DFT results

We ran ωB97X-D3(BJ) on the gas-phase ligand exchange TaBr5 + SiH2Cl2 → TaHBr4 + SiHBrCl2 and found that its length of the reacting Ta–Br bond in the first reactant is 2.46 Å, its Mayer bond index for the Ta-Br bond that reacts in the first reactant is 1.15, its Ta partial charge in the first reactant (Hirshfeld scheme) is 0.48 e, its d(Si–H) of the reacting bond in the second reactant is 1.47 Å, its Si–H Mayer bond order in the second reactant (reacting bond) is 0.94 and its Hirshfeld charge on Si in the second reactant is 0.35 e.
We ran ωB97X-D3(BJ) on the exit-channel complex of the gas-phase TaBr₅ + CH₃ → TaBr₄ + CH₃Br abstraction (spin multiplicity 2) and found that its interatomic distance R(Ta-Br) for the bond cleaved during the reaction is 2.75 Å, its Mayer bond order (MBO) of the Ta–Br bond cleaved during the reaction is 0.42, its separation of the carbon and bromine atoms between which the reaction forms a bond is 1.93 Å and its Mayer bond order of the C–Br bond formed in the reaction is 0.97.